First-principles data

Q: What does rev-vdW-DF2 give for SiHCl2 adsorbed on the Cl-precovered (8.1 nm⁻²), Si-terminated (112) surface of tetragonal MoSi2 (1.24 nm² of surface per periodic cell) (remark: this method missed its lab check on clean surfaces; the surface itself rearranges; the layer rearranges into a lower form than its reference; the layer has a lower arrangement that the search missed; may include a further rebuilding of the surface)?
A: The formation energy relative to HCl(g), SiH4(g) and H2(g) is -0.92 eV.

Task: estimate the DFT-r2SCAN result for Be on Ga's site next to Ge on Ga's site in wurtzite GaN (P63mc) (charge 0) (remark: such values missed their lab check).
Answer: initial-state N 1s core-level binding energy shift relative to the pristine crystal for an atom 1.1 Å from the defect center 0.12 eV, initial-state N 1s core-level binding energy shift relative to the pristine crystal for an atom 2.0 Å from the defect center -0.45 eV, mean initial-state N 1s binding energy shift of 2 atoms at 2.5 Å from the defect centre, relative to the pristine crystal 0.54 eV, mean initial-state N 1s binding energy shift of 2 atoms at 2.9 Å from the defect centre, relative to the pristine crystal -0.51 eV, initial-state N 1s core-level binding energy shift relative to the pristine crystal for an atom 3.3 Å from the defect center 0.58 eV and initial-state N 1s core-level binding energy shift relative to the pristine crystal for an atom 4.6 Å from the defect center -0.21 eV